Simulation summary

With DD-RSH-CAM, we obtain for Pb_Bi in Bi2DyO4I (No. 123) (remark: 4f levels left out) a (+1/0) CTL above the VBM of 0.09 eV, a (+1/0) CTL below the CBM of 2.51 eV, a (0/-1) CTL above the VBM of 0.34 eV and a (0/-1) CTL below the CBM of 2.26 eV.
With r2SCAN with HSE06 band edges, we obtain for interstitial Te in BaGeTeO6 (P-6c2) a (+1/0) CTL above the VBM of 3.14 eV and a (+1/0) CTL below the CBM of 1.81 eV.
With HSE06, we obtain for interstitial O in LiTa3O8 (C2/c) a (+3/+2) CTL above the VBM of 0.57 eV, a (+3/+2) CTL below the CBM of 4.37 eV, a (+2/+1) CTL above the VBM of 1.38 eV, a (+2/+1) CTL below the CBM of 3.56 eV, a (+1/0) CTL above the VBM of 1.86 eV and a (+1/0) CTL below the CBM of 3.08 eV.
With HSE06, we obtain for H_i in TaCoSr2O6 (No. 225) a (+1/0) CTL above the VBM of 2.75 eV and a (+1/0) CTL below the CBM of 1.23 eV.
Calculations on In vacancy in BaCu3InS4 (Ama2) with HSE06 yield a (-1/-2) CTL above the VBM of 0.53 eV, a (-1/-2) CTL below the CBM of 1.50 eV, a (-2/-3) CTL above the VBM of 1.35 eV and a (-2/-3) CTL below the CBM of 0.67 eV.
With r2SCAN with HSE06 band edges, we obtain for S vacancy in AgIn5S8 (F-43m) (site 16e at 0.87 0.87 0.87) (remark: further charges may be stable) a (+2/+1) CTL above the VBM of 0.90 eV, a (+2/+1) CTL below the CBM of 0.05 eV, a (+1/0) CTL above the VBM of 0.94 eV and a (+1/0) CTL below the CBM of 0.01 eV.
Calculations on C_O in Rh2O3(II)-type Al2O3 (site 8d at 0.15 0.39 0.4) with r2SCAN with HSE06 band edges yield a (+1/-1) CTL above the VBM of 3.46 eV, a (+1/-1) CTL below the CBM of 4.03 eV, a (-1/-2) CTL above the VBM of 5.29 eV and a (-1/-2) CTL below the CBM of 2.20 eV.
Calculations on N_Se in kesterite ZnAg2SiSe4 with DD-RSH-CAM yield a (+1/0) CTL above the VBM of 0.05 eV, a (+1/0) CTL below the CBM of 2.42 eV, a (0/-1) CTL above the VBM of 0.48 eV and a (0/-1) CTL below the CBM of 1.98 eV.
Calculations on H_i in MgP2O6 (No. 15) with r2SCAN with HSE06 band edges yield a (+1/-1) CTL above the VBM of 4.49 eV and a (+1/-1) CTL below the CBM of 3.25 eV.
Calculations on a nearest-neighbor Si_Ga–Si_Ga pair in zinc-blende GaAs with r2SCAN (remark: at or just beyond a band edge in HSE06) yield a (+2/+1) CTL above the VBM of 1.11 eV.
Calculations on Si on Al's site in InAlN2 (Pmc21) with r2SCAN with HSE06 band edges (remark: further charges may be stable) yield a (+1/0) CTL above the VBM of 2.48 eV and a (+1/0) CTL below the CBM of 0.03 eV.
With r2SCAN with HSE06 band edges, we obtain for H_i in alumotantite (TaAlO4) (remark: further charges may be stable) a (+1/0) CTL above the VBM of 4.46 eV and a (+1/0) CTL below the CBM of 0.50 eV.